DFT results

Calculations on LiTaO3 in R3c (LiNbO3-type structure, in tension along [10-1-1], other stresses relaxed) with PBEsol (remark: not checked against measurements) yield an engineering tensile strain at peak stress of 8.5 %. With r2SCAN, we obtain for an In atom (bonded to 6 O; 3.06 Å from the defect) at interstitial H (charge -1; as H on metal; nearest metals In at 1.9 Å, Ga at 2.4 Å, In at 2.6 Å, Ga at 2.9 Å and In at 3.0 Å) in a-InGaO (In:Ga = 2:1) (remark: such values missed their lab check, which had only other elements; a learned potential made the glass; usually not the lowest form at this charge) a ¹¹⁵In quadrupolar coupling constant C_Q of -349 MHz and an asymmetry parameter η of the electric field gradient tensor of 0.31. With harmonic transition-state theory on rev-vdW-DF2, we obtain for the surface reaction Pt(CH3)2* → Pt(CH2)(CH3)* + H* on the Si-terminated PtSi(011) surface (axes b < a < c) (remark: this method missed its lab check on barriers) a log10 kb (s⁻¹ per site, unit coverages) at 300 °C of -0.3. With r2SCAN, we obtain for the 24 In atoms in amorphous InGaZnO4 of low density (5.24 g/cm³) (defect-free, quenched sample 3) (remark: such values missed their lab check, which had only other elements; a learned potential made the glass) a mean absolute ¹¹⁵In NQCC (C_Q) over all In nuclei of 226 MHz, an average absolute nuclear quadrupole coupling constant (C_Q) of ¹¹⁵In for the 15 sites with 5-fold oxygen coordination of 243 MHz and an average absolute nuclear quadrupole coupling constant (C_Q) of ¹¹⁵In for the 7 sites with 6-fold oxygen coordination of 178 MHz. Calculations on an added lithium atom in amorphous SiO2 of normal density made by bond switching (charge state q = +1, arithmetic mean over cells) with HSE06 on r²SCAN geometries (remark: not checked against measurements; the glass is a bond-switching model) yield a diffusion barrier for 10 Å of travel starting at the global-minimum site of 0.64 eV. Calculations on a two-atom system of uncharged Kr and Sr in free space (lowest state identified, atoms colliding head-on, vs. initial relative kinetic energy) with scalar-relativistic r²SCAN (remark: not checked against measurements) yield an apsis of the collision at 1000 eV of 0.629 Å and an apsis of the collision at 3000 eV of 0.4467 Å. Calculations on a fluorine interstitial (F_i) in NiSi in Pnma, no. 62 (at 1 bar F2, assuming no compound formation) with PBEsol on rescaled r²SCAN geometries (remark: not checked against measurements) yield a log₁₀ ceq (dissolved F atoms per host atom, T = 100 °C) of -16.1, a log₁₀ ceq (dissolved F atoms per host atom, T = 400 °C) of -10.8 and a log₁₀ ceq (dissolved F atoms per host atom, T = 800 °C) of -8.2. Calculations on Y on Hf's site in monoclinic HfO2 in P21/c (charge 0, spin 1/2, about C1 symmetry, nucleus: Y with 7 O at 2.16 to 2.37 Å, part of the defect, 2.37 Å from the atom with the most spin) with HSE06 (remark: a lower, rearranged state exists) yield a spin density integrated over the atom's Voronoi cell of -0.005 electrons, a local s-channel spin population (PAW-sphere projection) of -0.001 electrons, a p-orbital spin population in the atom's PAW sphere of -0.003 electrons and a d-projected spin magnetization within the atom's PAW sphere of -0.006 electrons. Calculations on the reaction Si-O + H2 → Si-H + H-O of one molecule with one Si-O bond in porous low-k organosilicate glass (SiCOH) with two methyl groups per three Si atoms (simulated as Si27C18O45H54) (at one 1.64 Å bond picked for a low transition state and for a low product, with the attacked Si bonded to 3 O and 1 C, and the leaving O to 2 Si at an angle of 128° to the bond, at the transition state) with r²SCAN+rVV10 (remark: the glass is a bond-switching model) yield a partial-Hessian imaginary frequency (remaining host atoms fixed) of 884 cm^-1, an internuclear distance r between the attacked silicon and the leaving oxygen of 1.85 Å, a Si···H separation of the attacked centre and the guest molecule's attacking atom of 1.71 Å, a distance between the attacking H of the molecule and the transferred H of 1.23 Å and a r(leaving O···transferred H) of 1.07 Å. Calculations on the adsorbate cyclo[CH(SiH3)CHCHCHCH] on a CoSi(100) slab with Co and Si both in the terminating layer with r²SCAN+rVV10//rev-vdW-DF2 (remark: the same calculation in rev-vdW-DF2 missed its lab check; some starts fell apart, so it may be short-lived; the slab's lower magnetic state isn't used) yield an Ead (negative = bound) of -2.42 eV and a ΔE_form with SiH4, CH4 and H2 gases as the energy reference of 4.35 eV. With ωB97M-V with measured sublimation enthalpies and rev-vdW-DF2's formation energy of the solid, we obtain for the reaction 3 Ir(Me-amd)(CO)2(g) + 10 SiH3Cl(g) → Ir3Si5(s) + 3 CH3CHNCH3(g) + 5 SiCl2(g) + 3 HCN(g) + 6 CO(g) + 33/2 H2(g) (Me-amd: N,N'-dimethylacetamidinate) (remark: this method missed its lab check) a reaction enthalpy at 298 K of 7.25 eV. Calculations on Si-substituted InGaZnO4 (R3m, 25% of the Ga sublattice, 3.1×10²¹ cm⁻³) (layered Ga/Zn ordering, periodically repeated neutral impurities, r2SCAN lattice of the pure host crystal, spin-orbit coupling not included) with r2SCAN (remark: not checked against measurements) yield a folding-corrected band slope dE/dk at the Fermi surface relative to the undoped band's of 0.95, an unfolded spectral weight at the Fermi wave vector kF of 91 %, a relative Si weight in the band's Fermi-surface states of 2.7 % and a contribution of the replaced host atom to the band at the Fermi surface before doping of 4.3 %. With rev-vdW-DF2, we obtain for Rh(CH2CHCH2)2(CH2CCH2) adsorbed on Si-terminated MnP-type RhSi(011) (axes b < a < c) a shortest Rh–Si bond length between adsorbate and surface of 2.31 Å, a nearest-neighbor distance from adsorbate Rh to surface Rh of 2.76 Å, a shortest C–Si bond length between adsorbate and surface of 1.91 Å, a shortest C–Rh bond length between adsorbate and surface of 2.39 Å, a maximum Rh-C bond length within the adsorbate of 2.38 Å and a max. C-C bond length (adsorbate) of 1.51 Å. Calculations on an O atom (in OH; bonded to H, and to 3 Co of the surface; one of 2 alike) of reacted H2O2 (split into 2 × OH (on Co)) on uncovered (0001) face of cobalt (coverage 1.19 × 10¹⁴ cm⁻²) with PBEsol ΔSCF on r²SCAN+rVV10 geometries (remark: other products may be lower) yield an O 1s core-level binding energy relative to EF (calibrated against one experimental peak) of 531.78 eV. Calculations on an O atom (bonded to 1 In, 1 Ga and 1 Zn at 1.85 to 2.09 Å) in amorphous In-Ga-Zn-O (In:Ga:Zn = 1:1:2) (defect-free, melt-quenched sample 4) with HSE06 on r²SCAN geometries (remark: such values missed their lab check; a learned potential made the glass) yield a ¹⁷O quadrupole coupling constant (C_Q) of 5.65 MHz. With HSE06 on r²SCAN geometries, we obtain for an O atom (bonded to 1 In and 3 Zn at 2.00 to 2.10 Å) in amorphous In-Ga-Zn-O (In:Ga:Zn = 3:1:2) (defect-free, melt-quenched sample 3) (remark: such values missed their lab check; a learned potential made the glass) a ¹⁷O quadrupole coupling constant (C_Q) of -2.70 MHz.